Simulation summary

HfZr2Se3TeS2 (space group Cm) / r²SCAN-L (remark: doubtful: it includes the strain energy of another functional's geometry) / ΔE_mix vs. Cm HfZr2Se3Te3 and Cm HfZr2Se3S3 4.748 meV atom⁻¹